Q: What does DFT (r2SCAN) give for a Ga atom (bonded to 4 O; 3.51 Å from the defect) at interstitial H (charge -1; as H on metal; nearest metals Zn at 1.6 Å, Ga at 2.0 Å, Zn at 3.0 Å, Zn at 3.1 Å and In at 3.2 Å) in reduced-density amorphous InGaZnO₄ (ρ = 5.53 g cm⁻³) (remark: such values missed their lab check; a learned potential made the glass; usually not the lowest form at this charge)?
A: The gallium-71 quadrupolar coupling C_Q is -15.7 MHz and the electric field gradient asymmetry parameter is 0.73.